Simulation summary

## alpha-quartz silicon dioxide, Al(Si)-Va(O) pair
r²SCAN results
metastable transition level above valence band (+1/0): 3.22 eV
metastable transition level above valence band (0/-1): 2.83 eV